First-principles data

compound	system	functional	result
gaseous BiMe2Et	-	PBE0-D3(BJ)	dipole moment 0.20 D; HOMO energy -6.45 eV; calculated HOMO-LUMO gap 6.23 eV; zero-point energy 357.7 kJ/mol; standard entropy at 298 K 411 J/(mol K); harmonic wavenumber of the strongest infrared band 3029 cm-1
gaseous Pt(C8H5F3NO)2 (C8H5F3NO has SMILES [O-]C(=Cc1ccccn1)C(F)(F)F)	from the crystal with space group P-1, 2 formula units per primitive cell	rev-vdW-DF2	dipole moment 0.70 D; mean Pt-O bond length 1.996 Å; mean Pt-N bond length 2.045 Å